Simulation summary

- (011) CuNi2(PO4)2 surface (space group P21/c): r2SCAN+U+rVV10 ionization potential 6.68 eV
- Na3Ba4AgTe4F4 (space group P-42m): r2SCAN+rVV10 theoretical band gap 2.77 eV
- cesium calcium germanide (Cs6CaGe8) (space group Pa-3), (111) surface plane: r2SCAN meta-GGA ionization potential 2.54 eV
- In2O3 (space group Pbcn), (001) surface: r2SCAN meta-GGA surface energy 1.48 J/m²